DFT results

We ran r²SCAN+rVV10 with PBEsol's Born charges and ε∞ on perovskite (SrTiO₃)_4 containing 1 substitutional Ba at Sr positions ((001) film clamped to the lattice of SrMoO3, space group Pmm2, pseudocubic axes a ≤ b, single domain at 0 K and fixed strain) (remark: this method missed its lab check; for one orientation of the dopants; the cell is polar, so this may be a frozen ferroelectric's response; omits the quantum motion that keeps real SrTiO3 non-polar) and found that its lowest principal value of the static dielectric constant κ is 53.8, its middle eigenvalue of ε_static is 104 and its static dielectric constant εs (largest principal component) is 238.
We ran r²SCAN+rVV10 with PBEsol's Born charges and ε∞ on rock-salt MgO with 4 Be for Mg in 16 formula units (one quasi-random cell, (001) film clamped to the lattice of TiN, space group P1, pseudocubic axes a ≤ b, single domain at 0 K and fixed strain) (remark: this method missed its lab check; r2SCAN+rVV10 misses the rise in permittivity seen in real (Be,Mg)O films) and found that its lowest principal value of the static dielectric constant κ is 8.61, its middle eigenvalue of ε_static is 9.99 and its static dielectric constant εs (largest principal component) is 11.4.
When rutile TiO2 with 2 B for Ti and 1 O vacancy in 12 formula units (lowest arrangement found, stress-free, space group P1, the ideal rutile cell's axes a ≤ b, single domain at 0 K and fixed strain) is calculated with r²SCAN+rVV10 with PBEsol's Born charges and ε∞ (remark: this method missed its lab check; the rutile cell is partly reconstructed; the rutile cell can't hold a distortion that may lower it; the cell is polar, so this may be a frozen ferroelectric's response; undoped rutile TiO2 comes out much too soft), the lowest principal value of the static dielectric constant κ is 60.1, the middle eigenvalue of ε_static is 74.3 and the static dielectric constant εs (largest principal component) is 77.0.
We ran DFT-PBEsol on rock-salt MgO with 4 Be for Mg in 16 formula units (one quasi-random cell, (111) film clamped to the lattice of VN, space group P1, pseudocubic axes a ≤ b ≤ c, single domain at 0 K and fixed strain) (remark: the same calculation in r2SCAN+rVV10 missed its lab check; for one orientation of the dopants; r2SCAN+rVV10 misses the rise in permittivity seen in real (Be,Mg)O films) and found that its lowest principal value of the static dielectric constant κ is 8.85, its middle eigenvalue of ε_static is 10.5 and its static dielectric constant εs (largest principal component) is 11.1.
We ran DFT-PBEsol on a rutile TiO₂ supercell (8 formula units) containing 1 interstitial H plus 1 Al substituting for Ti (lowest-energy configuration found, (110) film epitaxially strained to RuO₂, space group P1, ideal rutile axes with a ≤ b, single domain at 0 K and constant strain) (remark: the same calculation in r2SCAN+rVV10 missed its lab check; the cell is polar, so this may be a frozen ferroelectric's response; undoped rutile TiO2 comes out much too soft) and found that its lowest principal value of the static dielectric constant κ is 54.5, its middle eigenvalue of ε_static is 117 and its static dielectric constant εs (largest principal component) is 172.
We ran DFT-PBEsol on rutile TiO2 with 1 Pb for Ti and 1 O vacancy in 8 formula units (lowest arrangement found, stress-free, space group Cm, the ideal rutile cell's axes a ≤ b, single domain at 0 K and fixed strain) (remark: the same calculation in r2SCAN+rVV10 missed its lab check; the rutile cell is partly reconstructed; the cell is polar, so this may be a frozen ferroelectric's response; undoped rutile TiO2 comes out much too soft) and found that its lowest principal value of the static dielectric constant κ is 49.1, its middle eigenvalue of ε_static is 59.3 and its static dielectric constant εs (largest principal component) is 68.0.
We ran r²SCAN+rVV10 with PBEsol's Born charges and ε∞ on anatase TiO2 with 2 Al for Ti and 1 O vacancy in 8 formula units (lowest arrangement found, (101) film at +2% biaxial strain, space group P-1, the ideal anatase cell's axes, single domain at 0 K and fixed strain) (remark: this method missed its lab check; for one orientation of the dopants) and found that its lowest principal value of the static dielectric constant κ is 14.7, its middle eigenvalue of ε_static is 19.3 and its static dielectric constant εs (largest principal component) is 24.3.
We ran DFT-PBEsol on a rutile TiO₂ supercell (8 formula units) containing 1 interstitial H plus 1 Dy substituting for Ti (lowest-energy ordering found, stress-free lattice, symmetry P1, ideal rutile axes chosen so that a ≤ b, single domain, mechanically clamped response at 0 K) (remark: the same calculation in r2SCAN+rVV10 missed its lab check; the cell is polar, so this may be a frozen ferroelectric's response; undoped rutile TiO2 comes out much too soft) and found that its lowest principal value of the static dielectric constant κ is 28.1, its middle eigenvalue of ε_static is 73.3 and its static dielectric constant εs (largest principal component) is 103.
When Be-substituted rocksalt MgO (6 Be_Mg per 16-f.u. cell) (one SQS supercell relaxed to zero stress, P1 symmetry, apc ≤ bpc ≤ cpc, monodomain, fixed-strain response at T = 0 K) is calculated with DFT-PBEsol (remark: the same calculation in r2SCAN+rVV10 missed its lab check; the rock-salt cell is probably only metastable; the rock-salt cell is far from its ideal form; r2SCAN+rVV10 misses the rise in permittivity seen in real (Be,Mg)O films), the lowest principal value of the static dielectric constant κ is 7.69, the middle eigenvalue of ε_static is 9.58 and the static dielectric constant εs (largest principal component) is 12.3.
We ran r²SCAN+rVV10 with PBEsol's Born charges and ε∞ on a rutile TiO₂ supercell (8 formula units) with 2 Si substituting for Ti (single SQS, relaxed to zero stress, space group Cm, ideal rutile axes a ≤ b, single domain, 0 K, constant strain) (remark: this method missed its lab check; the cell is polar, so this may be a frozen ferroelectric's response; undoped rutile TiO2 comes out much too soft) and found that its lowest principal value of the static dielectric constant κ is 49.3, its middle eigenvalue of ε_static is 61.7 and its static dielectric constant εs (largest principal component) is 110.
We ran r²SCAN+rVV10 with PBEsol's Born charges and ε∞ on perovskite (SrTiO₃)_4 containing 1 substitutional Ba at Sr positions ((110) film clamped to the lattice of SrRuO3, space group Pm, pseudocubic axes a ≤ b, single domain at 0 K and fixed strain) (remark: this method missed its lab check; functionals disagree over twofold along one direction; functionals give different space groups; for one orientation of the dopants; the cell is polar, so this may be a frozen ferroelectric's response; omits the quantum motion that keeps real SrTiO3 non-polar) and found that its lowest principal value of the static dielectric constant κ is 111, its middle eigenvalue of ε_static is 180 and its static dielectric constant εs (largest principal component) is 620.
We ran DFT (LDA) on a rutile TiO₂ supercell (8 formula units) with 1 Sn substituting for Ti ((110) film clamped to the lattice of RuO2, space group C2/m, the ideal rutile cell's axes a ≤ b, single domain at 0 K and fixed strain) (remark: the same calculation in r2SCAN+rVV10 missed its lab check; a very soft mode makes the permittivity uncertain normal to the film; functionals disagree on whether it's polar; undoped rutile TiO2 comes out much too soft) and found that its lowest principal value of the static dielectric constant κ is 175, its middle eigenvalue of ε_static is 182 and its static dielectric constant εs (largest principal component) is 369.
When rutile-phase TiO₂ containing 2 Ga in place of Ti and 1 vacant O site per 8 formula units (coherent (101) epitaxy on SnO₂, most stable of the configurations tested, P1, ideal rutile setting, single-domain state at 0 K, strain held fixed) is calculated with DFT-PBEsol (remark: the same calculation in r2SCAN+rVV10 missed its lab check; for one orientation of the dopants; the cell is polar, so this may be a frozen ferroelectric's response; undoped rutile TiO2 comes out much too soft), the lowest principal value of the static dielectric constant κ is 38.5, the middle eigenvalue of ε_static is 52.1 and the static dielectric constant εs (largest principal component) is 88.4.
We ran DFT-PBEsol on the perovskite polymorph of SmAlO₃ (stress-free Pnma structure, pseudocubic axes a ≤ b ≤ c, single domain, 0 K, constant strain) and found that its lowest principal value of the static dielectric constant κ is 18.1, its middle eigenvalue of ε_static is 18.8 and its static dielectric constant εs (largest principal component) is 20.5.
We ran DFT (LDA) on perovskite SrTiO3 with 1 Zn for Ti and 2 Nb for Ti in 4 formula units (lowest arrangement found, stress-free, space group P1, pseudocubic axes a ≤ b ≤ c, single domain at 0 K and fixed strain) (remark: the same calculation in r2SCAN+rVV10 missed its lab check; a very soft mode makes the permittivity uncertain along one axis; the cell is polar, so this may be a frozen ferroelectric's response; omits the quantum motion that keeps real SrTiO3 non-polar) and found that its lowest principal value of the static dielectric constant κ is 97.7, its middle eigenvalue of ε_static is 177 and its static dielectric constant εs (largest principal component) is 298.
We ran DFT (LDA) on anatase TiO2 with 4 Sc for Ti and 2 O vacancies in 8 formula units (lowest arrangement found, stress-free, space group C2/m, the ideal anatase cell's axes a ≤ b, single domain at 0 K and fixed strain) (remark: the same calculation in r2SCAN+rVV10 missed its lab check; the anatase cell is partly reconstructed) and found that its lowest principal value of the static dielectric constant κ is 12.6, its middle eigenvalue of ε_static is 13.5 and its static dielectric constant εs (largest principal component) is 20.0.
When rutile TiO₂–GeO₂ with (100) superlattice ordering (5/1 cation-layer stacking, stress-free P2/m structure, axes of ideal rutile, monodomain, clamped-cell response at 0 K) is calculated with DFT-PBEsol (remark: the same calculation in r2SCAN+rVV10 missed its lab check; undoped rutile TiO2 comes out much too soft), the lowest principal value of the static dielectric constant κ is 71.0, the middle eigenvalue of ε_static is 119 and the static dielectric constant εs (largest principal component) is 570.
When a SrTiO₃/CaZrO₃ superlattice (perovskite structure, (111) orientation) (2 and 2 cation planes in turn, stress-free, space group R3, pseudocubic axes a ≤ b ≤ c, single domain at 0 K and fixed strain) is calculated with DFT-PBEsol (remark: the same calculation in r2SCAN+rVV10 missed its lab check; the cell is polar, so this may be a frozen ferroelectric's response; omits the quantum motion that keeps real SrTiO3 non-polar), the lowest principal value of the static dielectric constant κ is 37.6, the middle eigenvalue of ε_static is 40.4 and the static dielectric constant εs (largest principal component) is 40.5.
When rock-salt MgO with 4 Be for Mg in 16 formula units (one quasi-random cell, (111) film at +1% biaxial strain, space group P1, pseudocubic axes a ≤ b ≤ c, single domain at 0 K and fixed strain) is calculated with r²SCAN+rVV10 with PBEsol's Born charges and ε∞ (remark: this method missed its lab check; for one orientation of the dopants; r2SCAN+rVV10 misses the rise in permittivity seen in real (Be,Mg)O films), the lowest principal value of the static dielectric constant κ is 8.95, the middle eigenvalue of ε_static is 9.41 and the static dielectric constant εs (largest principal component) is 11.1.
When the perovskite polymorph of SrTiO₃ (single-domain (001) thin film, 0% in-plane biaxial strain, P1 structure, pseudocubic notation with a ≤ b, 0 K, strain held fixed) is calculated with DFT (LDA) (remark: the same calculation in r2SCAN+rVV10 missed its lab check; a very soft mode makes the permittivity uncertain normal to the film; functionals disagree on how polar it is; the cell is polar, so this may be a frozen ferroelectric's response; its symmetry isn't settled; omits the quantum motion that keeps real SrTiO3 non-polar), the lowest principal value of the static dielectric constant κ is 417, the middle eigenvalue of ε_static is 1430 and the static dielectric constant εs (largest principal component) is 3680.
When the anatase polymorph of TiO₂ with 1 O-site vacancy and substitution of 2 Ti by Gd per 8 formula units (lowest-energy configuration in the search, zero-stress geometry, symmetry P1, a ≤ b along the parent anatase axes, single-domain crystal at constant strain, 0 K) is calculated with DFT (LDA) (remark: the same calculation in r2SCAN+rVV10 missed its lab check; the anatase cell is probably only metastable; the anatase cell is partly reconstructed), the lowest principal value of the static dielectric constant κ is 21.2, the middle eigenvalue of ε_static is 25.2 and the static dielectric constant εs (largest principal component) is 31.0.
When rutile TiO₂–ZrO₂ with (001) superlattice ordering (2 then 1 cation planes per repeat, cell relaxed to zero stress and then held fixed, C2/c symmetry, axes referred to ideal rutile with a ≤ b, one domain, 0 K) is calculated with DFT-PBEsol (remark: the same calculation in r2SCAN+rVV10 missed its lab check; the rutile cell can't hold a distortion that may lower it; undoped rutile TiO2 comes out much too soft), the lowest principal value of the static dielectric constant κ is 107, the middle eigenvalue of ε_static is 112 and the static dielectric constant εs (largest principal component) is 171.
We ran DFT (LDA) on perovskite (SrTiO₃)_4 containing 3 substitutional Ba at Sr positions (lowest arrangement found, (110) film at 0% biaxial strain, space group Pm, pseudocubic axes a ≤ b, single domain at 0 K and fixed strain) (remark: the same calculation in r2SCAN+rVV10 missed its lab check; for one orientation of the dopants; the cell is polar, so this may be a frozen ferroelectric's response; omits the quantum motion that keeps real SrTiO3 non-polar) and found that its lowest principal value of the static dielectric constant κ is 76.7, its middle eigenvalue of ε_static is 158 and its static dielectric constant εs (largest principal component) is 160.
We ran DFT (LDA) on (Sc, W) co-doped anatase TiO₂ (2 Sc_Ti + 1 W_Ti in 16 f.u.) (lowest-energy configuration found, relaxed to zero stress, space group P4̄m2, parent anatase axes with a ≤ b, single domain at 0 K and constant strain) (remark: the same calculation in r2SCAN+rVV10 missed its lab check; functionals give different space groups) and found that its lowest principal value of the static dielectric constant κ is 23.0, its middle eigenvalue of ε_static is 65.9 and its static dielectric constant εs (largest principal component) is 65.9.
When perovskite CaTiO₃ with 2 Ca replaced by La and 2 Ti by Al in a supercell of 8 formula units (one SQS supercell relaxed to zero stress, P1 symmetry, apc ≤ bpc ≤ cpc, monodomain, fixed-strain response at T = 0 K) is calculated with DFT (LDA) (remark: the same calculation in r2SCAN+rVV10 missed its lab check; the perovskite cell's tilts and polarity may come from its cation order; the cell is polar, so this may be a frozen ferroelectric's response; r2SCAN+rVV10 overestimates undoped CaTiO3's permittivity), the lowest principal value of the static dielectric constant κ is 66.2, the middle eigenvalue of ε_static is 72.4 and the static dielectric constant εs (largest principal component) is 87.7.
When perovskite (SrTiO₃)_4 containing 1 substitutional Zr at Ti positions (single-domain (001) thin film, 0% in-plane biaxial strain, P1 structure, pseudocubic notation with a ≤ b, 0 K, strain held fixed) is calculated with DFT-PBEsol (remark: the same calculation in r2SCAN+rVV10 missed its lab check; for one orientation of the dopants; the cell is polar, so this may be a frozen ferroelectric's response; omits the quantum motion that keeps real SrTiO3 non-polar), the lowest principal value of the static dielectric constant κ is 50.5, the middle eigenvalue of ε_static is 74.1 and the static dielectric constant εs (largest principal component) is 90.3.
When Be-substituted rocksalt MgO (1 Be_Mg per 16-f.u. cell) ((001) film at +1% biaxial strain, space group Cm, pseudocubic axes a ≤ b, single domain at 0 K and fixed strain) is calculated with r²SCAN+rVV10 with PBEsol's Born charges and ε∞ (remark: this method missed its lab check; r2SCAN+rVV10 misses the rise in permittivity seen in real (Be,Mg)O films), the lowest principal value of the static dielectric constant κ is 9.07, the middle eigenvalue of ε_static is 10.5 and the static dielectric constant εs (largest principal component) is 10.8.
We ran DFT (LDA) on the Sr₃Hf₂O₇ member of the Ruddlesden-Popper homologous series ((001) epilayer, in-plane strain -2%, space group C2/c, Ruddlesden-Popper prototype axes a ≤ b, monodomain, strain clamped, T = 0 K) (remark: not checked against measurements) and found that its lowest principal value of the static dielectric constant κ is 16.4, its middle eigenvalue of ε_static is 24.9 and its static dielectric constant εs (largest principal component) is 35.4.
When (Ga, Sb) co-doped anatase TiO₂ (2 Ga_Ti + 2 Sb_Ti in 8 f.u.) (lowest-energy configuration in the search, zero-stress geometry, symmetry P2, a ≤ b along the parent anatase axes, single-domain crystal at constant strain, 0 K) is calculated with DFT (LDA) (remark: the same calculation in r2SCAN+rVV10 missed its lab check), the lowest principal value of the static dielectric constant κ is 13.5, the middle eigenvalue of ε_static is 18.3 and the static dielectric constant εs (largest principal component) is 25.0.
When perovskite SrTiO₃ with 1 Sr replaced by La and 1 Ti by Al in a supercell of 4 formula units (lowest arrangement found, (111) film at +2% biaxial strain, space group P1, pseudocubic axes a ≤ b ≤ c, single domain at 0 K and fixed strain) is calculated with DFT-PBEsol (remark: the same calculation in r2SCAN+rVV10 missed its lab check; functionals disagree on how polar it is; for one orientation of the dopants; the cell is polar, so this may be a frozen ferroelectric's response; omits the quantum motion that keeps real SrTiO3 non-polar), the lowest principal value of the static dielectric constant κ is 84.8, the middle eigenvalue of ε_static is 98.1 and the static dielectric constant εs (largest principal component) is 151.
We ran r²SCAN+rVV10 with PBEsol's Born charges and ε∞ on rutile TiO₂ with 2 Ti replaced by Y and 2 O by Cl in a supercell of 8 formula units (lowest arrangement found, stress-free, space group Imma, the ideal rutile cell's axes a ≤ b, single domain at 0 K and fixed strain) (remark: this method missed its lab check; undoped rutile TiO2 comes out much too soft) and found that its lowest principal value of the static dielectric constant κ is 28.3, its middle eigenvalue of ε_static is 39.0 and its static dielectric constant εs (largest principal component) is 113.
When perovskite (BaTiO₃)_8 containing 6 substitutional Zr at Ti positions (one quasi-random cell, stress-free, space group Cmc21, pseudocubic axes a ≤ b ≤ c, single domain at 0 K and fixed strain) is calculated with DFT-PBEsol (remark: the same calculation in r2SCAN+rVV10 missed its lab check; the cell is polar, so this may be a frozen ferroelectric's response), the lowest principal value of the static dielectric constant κ is 48.0, the middle eigenvalue of ε_static is 127 and the static dielectric constant εs (largest principal component) is 141.